DFT results

[EAM (force field)] Co2Ag2Ni (space group I4mm) (remark: without LO-TO splitting): top zone-centre optical mode = 267 1/cm
[WC] HfSiGe₂O₈ (space group C2/m, no. 12) (remark: doubtful: it includes the strain energy of another functional's geometry): formation energy from the elements = -2.3 eV atom⁻¹
[HSE12] LiNbIrTl (space group F4̄3m, no. 216): me* = 0.41 m₀
[PET-OMAD-S (machine-learned potential)] KBaMo₆Se₆ (space group P6̄, no. 174): volume = 22 Å³ per atom
[vdW-DF-cx] MgLaNi₂Al₂ (space group P3̄m1, no. 164), fixed MgLaNi₂Ga₂ cell: N(E) within ~0.2 eV of EF = 0.650 states/eV per atom
[TASK] InAl₅SbAs₅ (space group P3m1, no. 156), at 4 GPa: E_onset (α = 10 μm⁻¹) = 3.663 eV, R at 589 nm = 23.61 %, index of refraction n for 589 nm light = 2.891, optical constant k at λ = 589 nm = 0.002, index of refraction n for 193 nm light = 2.095, optical constant k at λ = 193 nm = 2.752
[DFT (LDA)] InScB2N4 (space group P3m1): calculated lowest direct band-gap energy E_dir = 1.197 eV
[DFT-PBEsol] MgPd5Sn (space group P4/mmm): bulk modulus K = 143 GPa